amorphous In-Ga-Zn oxide (In:Ga:Zn = 1:3:2), O atom (bonded to 1 In, 1 Ga and 2 Zn; 2.60 Å from the defect) at an O vacancy holding one H (charge +1; as H on metal; the missing O was bonded to 2 Ga and 1 Zn; nearest metals Ga at 1.8 Å, Ga at 1.9 Å, Zn at 2.2 Å, Ga at 2.9 Å and Zn at 3.4 Å) by r²SCAN (remark: such values missed their lab check; a learned potential made the glass) -> electric quadrupole coupling constant C_Q of the O-17 nucleus -2.00 MHz, EFG asymmetry parameter η 0.09
amorphous InGaZnO4 (a-InGaZnO4), O atom (bonded to 1 In, 1 Ga and 3 Zn; 2.65 Å from the defect) at an O vacancy holding one H (charge -1; as H on metal; the missing O was bonded to 1 Ga and 3 Zn; nearest metals Zn at 1.6 Å, Zn at 1.8 Å, Ga at 1.9 Å, Zn at 2.0 Å and In at 3.4 Å) by LAK on r2SCAN geometries (remark: such values missed their lab check; a learned potential made the glass; metals trap two of the electrons, and in HSE06 such forms are almost never as stable as charge +1) -> electric quadrupole coupling constant C_Q of the O-17 nucleus -2.23 MHz
amorphous ternary oxide containing indium and gallium in a mole ratio of 1 to 5, O atom (bonded to 1 In and 2 Ga; 2.98 Å from the defect) at interstitial H (charge +1; as a hydroxyl; nearest metals Ga at 2.4 Å, Ga at 2.5 Å, Ga at 2.9 Å, In at 3.0 Å and Ga at 3.1 Å) by HSE06 on r2SCAN geometries (remark: such values missed their lab check; a learned potential made the glass; includes a lasting rearrangement of the glass) -> electric quadrupole coupling constant C_Q of the O-17 nucleus 4.90 MHz
amorphous indium gallium zinc oxide with an atomic ratio of In:Ga:Zn = 3:1:1, O atom (bonded to 3 In and 1 Zn at 2.02 to 2.15 Å), defect-free, melt-quenched sample 6 by r2SCAN with semicore states (remark: such values missed their lab check; a learned potential made the glass) -> electric quadrupole coupling constant C_Q of the O-17 nucleus -1.73 MHz
amorphous indium gallium zinc oxide with an atomic ratio of In:Ga:Zn = 2:1:2, O atom (neighbours Ga at 1.90 Å (which has 4 O), Zn at 2.02 Å (4 O), In at 2.13 Å (5 O), In at 2.32 Å (5 O); 1.67 Å from the defect) at an O vacancy (charge +2; the missing O was bonded to 2 In, 1 Ga and 1 Zn; nearest metals Ga at 1.6 Å, Zn at 2.1 Å, In at 2.6 Å, In at 2.8 Å and Zn at 3.4 Å) by HSE06 on r2SCAN geometries (remark: such values missed their lab check; a learned potential made the glass) -> electric quadrupole coupling constant C_Q of the O-17 nucleus -2.78 MHz, EFG asymmetry parameter η 0.72
amorphous ternary oxide containing indium and gallium in a mole ratio of 1 to 2, O atom (bonded to 3 Ga at 1.88 to 1.96 Å), defect-free, melt-quenched sample 5 by LAK on r2SCAN geometries (remark: such values missed their lab check; a learned potential made the glass) -> electric quadrupole coupling constant C_Q of the O-17 nucleus 4.30 MHz
amorphous ternary oxide containing indium and zinc in a mole ratio of 1 to 1, O atom (bonded to 1 In and 2 Zn at 1.93 to 2.05 Å), defect-free, melt-quenched sample 6 by LAK on r2SCAN geometries (remark: such values missed their lab check; a learned potential made the glass) -> electric quadrupole coupling constant C_Q of the O-17 nucleus -1.93 MHz
amorphous Ga-Zn oxide (Ga:Zn = 2:1), O atom (bonded to 3 Ga; 2.96 Å from the defect) at interstitial H (charge -1; as a hydroxyl; nearest metals Ga at 2.4 Å, Zn at 2.5 Å, Zn at 2.7 Å, Ga at 3.2 Å and Ga at 3.2 Å) by HSE06 on r2SCAN geometries (remark: such values missed their lab check; a learned potential made the glass; metals trap two of the electrons) -> electric quadrupole coupling constant C_Q of the O-17 nucleus 5.72 MHz
amorphous indium gallium zinc oxide with an atomic ratio of In:Ga:Zn = 5:1:6, O atom (bonded to 1 In, 1 Ga and 2 Zn; 3.39 Å from the defect) at interstitial H (charge +1; as a hydroxyl; nearest metals In at 2.4 Å, Zn at 2.5 Å, In at 2.6 Å, In at 2.7 Å and In at 3.0 Å) by LAK on r2SCAN geometries (remark: such values missed their lab check; a learned potential made the glass; the sign means little, as η is near 1) -> electric quadrupole coupling constant C_Q of the O-17 nucleus 3.32 MHz
amorphous indium gallium zinc oxide with an atomic ratio of In:Ga:Zn = 2:1:3, O atom (bonded to 2 In and 1 Zn; to 2 In and 2 Zn without the defect; 2.03 Å from the defect) at interstitial H (charge +1; as a hydroxyl; nearest metals Zn at 2.2 Å, Zn at 2.4 Å, Zn at 2.4 Å, Zn at 2.5 Å and Zn at 3.2 Å) by LAK on r2SCAN geometries (remark: such values missed their lab check; a learned potential made the glass; includes a lasting rearrangement of the glass) -> electric quadrupole coupling constant C_Q of the O-17 nucleus 3.96 MHz
amorphous indium gallium zinc oxide with an atomic ratio of In:Ga:Zn = 1:2:1, O atom (bonded to 2 In, 1 Ga and 1 Zn; to 2 In and 2 Ga without the defect; 3.62 Å from the defect) at an O vacancy (charge 0; the missing O was bonded to 1 In, 1 Ga and 1 Zn; nearest metals Ga at 1.7 Å, Zn at 1.7 Å, In at 2.9 Å, Ga at 3.1 Å and Ga at 3.2 Å) by LAK on r2SCAN geometries (remark: such values missed their lab check; a learned potential made the glass; includes a lasting rearrangement of the glass) -> electric quadrupole coupling constant C_Q of the O-17 nucleus -2.35 MHz
amorphous ternary oxide containing indium and zinc in a mole ratio of 1 to 3, O atom (bonded to 1 In and 3 Zn; 3.95 Å from the defect) at an O vacancy holding two H (charge +2; as one H on metal and a hydroxyl; the missing O was bonded to 3 In and 1 Zn; nearest metals Zn at 1.7 Å, In at 2.0 Å, In at 2.6 Å, In at 3.0 Å and In at 3.6 Å) by r²SCAN (remark: such values missed their lab check; a learned potential made the glass) -> electric quadrupole coupling constant C_Q of the O-17 nucleus -0.65 MHz, EFG asymmetry parameter η 0.42